Calculated properties

Q: What does DFT-r2SCAN give for monoclinic Pd$_{8}$Zn$_{2}$Bi (No. 12)?
A: The CIELAB lightness L* is 82, the CIELAB red-green coordinate a* is 1, the b* is 4 and the CIE 1976 a,b chroma is 4.

Task: estimate the DFT-r2SCAN result for orthorhombic AuGa (No. 62).
Answer: elastic constant C$_{11}$ 124 GPa, elastic constant C$_{12}$ 93.2 GPa, elastic constant C$_{13}$ 89.0 GPa, elastic constant C$_{22}$ 102 GPa, elastic constant C$_{23}$ 92.0 GPa and elastic constant C$_{33}$ 147 GPa

Task: estimate the DFT-r2SCAN result for tetragonal ZrNi$_{2}$Pt (No. 119).
Answer: nearest-neighbour bond length d(Ni–Pt) 2.68 angstrom and nearest-neighbour bond length d(Zr–Ni) 2.68 angstrom

Q: What does DFT-r2SCAN give for KLiPuS3 (Cmcm)?
A: The local magnetic moment on Pu is 4.02 Bohr magnetons.

Task: estimate the DFT-r2SCAN result for tetragonal Ti$_{8}$FeAu$_{3}$ (No. 123).
Answer: reflectivity at 450 nm 57 %, reflectivity at 550 nm 61 %, reflectivity at 633 nm 61 % and reflectivity at 650 nm 60 %

Task: estimate the r2SCAN+rVV10 result for BiSb2As (R3m).
Answer: bulk modulus 31 GPa

Q: What does DFT-r2SCAN give for monoclinic Ba$_{2}$Pt$_{6}$InGe (No. 12)?
A: The volume per atom is 23 Å³ per atom.

Q: What does DFT-r2SCAN give for CsGaSiO4 (P63)?
A: The bulk modulus is 71 GPa.

Task: estimate the r2SCAN+rVV10 result for orthorhombic FrTl$_{4}$Cl$_{5}$ (No. 71).
Answer: energy above hull (E$_{hull}$) 52 meV per atom, density 5.88 g/cm3 and E$_{form}$ (SOC) -1.302 eV atom⁻¹

Q: What does DFT-r2SCAN give for orthorhombic ordered Ba$_{0.5}$Sr$_{0.5}$Sn (No. 38)?
A: The heat of formation is -0.8 eV atom⁻¹.

Task: estimate the r2SCAN+rVV10 result for monoclinic La$_{6}$Bi$_{3}$As$_{2}$Se (No. 12).
Answer: occupied Se 4p band centre relative to E$_{F}$ -4.13 eV

Q: What does DFT-r2SCAN give for Y2FeRh4B4 (Fmmm)?
A: The total magnetic moment per atom is 0.0 μ_B/atom.

Q: What does DFT-r2SCAN give for tetragonal Y$_{2}$FePtC (No. 123)?
A: The real relative permittivity (n² − k²) at 633 nm is 2.3 and the imaginary dielectric function ε$_{2}$(633 nm) is 17.

Task: estimate the r2SCAN+rVV10 result for KSr2NpCl8 (Pmmm).
Answer: m*$_{DOS}$ (electrons) 8.3 m₀, effective density of states in the conduction band at 300 K 6.1e+20 per cm³, spacing of the two lowest conduction bands in the spin channel of the CBM 0.01 eV, energy of the opposite-spin conduction band minimum above the CBM 0.80 eV, valence-band hole effective mass 11 m₀ and DOS effective mass m*$_{DOS}$ (holes) 7.7 m₀

Task: estimate the DFT-r2SCAN result for orthorhombic MgNi$_{6}$Ga$_{5}$ (No. 65).
Answer: ω$_{p}$ 6.03 eV, square root of the mean-square Fermi velocity 6.32 ×10⁵ m/s, ρλ 8.83 ×10⁻¹⁶ Ω m², minimum plasma frequency 5.80 eV, max. plasma freq. 6.47 eV and ρλ product along the best axis 7.93 ×10⁻¹⁶ Ω m²

Task: estimate the r2SCAN+rVV10 result for tetragonal BaAg$_{2}$Br$_{4}$ (No. 122).
Answer: electric field gradient (EFG) V$_{zz}$ at bromine nuclei -11.9 ×10²¹ V/m², EFG asymmetry parameter η at the Br site 0.91, modulus of the bromine nuclear quadrupole coupling e²Qq/h 88.7 MHz and highest nuclear quadrupole resonance frequency of bromine 50.1 MHz

Q: What does DFT-r2SCAN give for orthorhombic Li$_{3}$AlSiO$_{5}$ (No. 33)?
A: The number of electrons in occupied 3p states per Al atom is 0.7, the band center ε_3p − E$_{VBM}$ of occupied Al states is -3.79 eV, the number of electrons in occupied 3p states per Si atom is 0.9, the band center ε_3p − E$_{VBM}$ of occupied Si states is -3.69 eV, the number of electrons in occupied 2p states per O atom is 5.3 and the band center ε_2p − E$_{VBM}$ of occupied O states is -2.26 eV.

Q: What does DFT-r2SCAN give for monoclinic Na$_{2}$HTeSO$_{5}$F$_{3}$ (No. 14)?
A: The ΔE(VB1–VB2) is 0.00 eV.

Task: estimate the DFT-r2SCAN result for monoclinic Nd$_{2}$B$_{5}$ (No. 15) (remark: metallic, and in good metals electrons carry most of the heat).
Answer: B/G 1.57, longitudinal wave velocity 6.10 km/s, transverse sound velocity 3.58 km/s, v$_{m}$ 3.97 km/s, T$_{D}$ 495 K and lower limit of lattice thermal conductivity 1.3 W m⁻¹ K⁻¹

Task: estimate the DFT-r2SCAN result for tetragonal CaPdAuGe (No. 129).
Answer: unscreened Drude plasma energy 4.64 eV, lowest principal unscreened plasma frequency 4.31 eV, lowest plasmon excitation energy 12.40 eV, plasmonic figure of merit −ε′/ε″ at 633 nm 0.05, solar absorptivity of the opaque material 42 % and luminous transmittance T$_{lum}$ for a 10 nm thin film 36 %

Q: What does DFT-r2SCAN give for trigonal BaNi$_{6}$B$_{4}$ (No. 164)?
A: The unscreened Drude plasma energy is 3.17 eV, the lowest principal unscreened plasma frequency is 3.01 eV, the lowest plasmon excitation energy is 9.82 eV, the solar absorptivity of the opaque material is 48 %, the luminous transmittance T$_{lum}$ for a 10 nm thin film is 34 % and the spectral width of the hyperbolic regime is 0.00 eV.

Q: What does DFT-HSE06 give for orthorhombic Cu$_{2}$PdSe$_{4}$ (No. 74)?
A: The calculated VBM–CBM gap is 0.0 eV.

Q: What does DFT-r2SCAN give for the 119Sn Mössbauer spectrum of Ca2Au6Sn (P-3m1)?
A: The Sn Mössbauer shift δ (w.r.t. CaSnO$_{3}$ or SnO$_{2}$) is 1.79 mm/s, the electric quadrupole splitting at the tin nucleus is -0.12 mm/s, the electric field gradient (EFG) V$_{zz}$ at tin nuclei is 1.45 ×10²¹ V/m² and the EFG asymmetry parameter η at the Sn site is 0.00.

Task: estimate the DFT-r2SCAN result for tetragonal Ca$_{5}$Zn$_{4}$Ge (No. 123).
Answer: CIELAB lightness L* 80, CIELAB red-green coordinate a* 1, b* 1 and CIE 1976 a,b chroma 1